MnP-type palladium monogermanide in Pnma (relaxed using the r2SCAN functional, b the shortest axis and c the longest) was studied in LAK, where its a-axis ρ₀λ figure of merit in the constant-mean-free-path approximation equals 12.7 ×10⁻¹⁶ Ω m², its ρ₀λ product along b (constant mean free path approximation) equals 14.7 ×10⁻¹⁶ Ω m², its ρλ along the c axis at constant λ equals 18.9 ×10⁻¹⁶ Ω m² and its constant-mean-free-path ρλ (harmonic mean over the three principal axes) equals 15.0 ×10⁻¹⁶ Ω m².